Simulation summary

We ran r2SCAN meta-GGA on monoclinic K$_{4}$Fe(CN)$_{5}$ (Cm) (remark: the magnetic order is undecided) and found that its net moment is 0.20 μB/atom.
We ran r2SCAN+rVV10 on tetragonal Ca$_{4}$InBr$_{2}$Cl (I4/mmm) and found that its volume is 28.7 Å³/atom.
Experiment gives Co (phase not stated) a saturation moment per atom of 1.72 μB (saturation, low temperature). When hexagonal Co (cobalt) (P6$_{3}$/mmc) is calculated with r2SCAN meta-GGA, the net moment is 1.79 μB/atom.
When rhombohedral MgPdBr$_{6}$ (R3) is calculated with HSE06 hybrid DFT, the calculated band gap is 1.92 eV.
We ran r2SCAN meta-GGA on eta-carbide Mo$_{3}$Mn$_{3}$C and found that its volume is 12.9 Å³/atom.
When cubic LiCuS (F-43m) is calculated with HSEsol, the volume is 13.9 Å³/atom.
When hexagonal Mo$_{5}$Ge$_{3}$C (P6$_{3}$/mcm) is calculated with r2SCAN meta-GGA, the energy of formation is -0.07 eV/atom.
When cubic NiAl$_{2}$ (Fm-3m) is calculated with r2SCAN meta-GGA, the net moment is 0.00 μB/atom.